First-principles data

compound	space group	case	functional	remark	result
hexagonal close-packed Ir	-	biaxial ε$_{∥}$ = +1%, (0001) plane	DFT-LDA	doubtful	Fermi velocity averaged over the Fermi surface 5.264 10⁵ m/s; strain energy 5.776 meV per atom
NiCu	Pm-3m	-	DFT (PBE)	-	Fermi velocity averaged over the Fermi surface 2.102 10⁵ m/s; highest spin magnetic moment among all atomic sites 0.164 Bohr magnetons